DFT results

Formula; Symmetry; Case; Theory; Average volume per atom [Å3/atom]
Ga₀.₉₃₃Ru₀.₀₆₇P; F4̄3m, no. 216; randomly substituted solid solution; r²SCAN; 20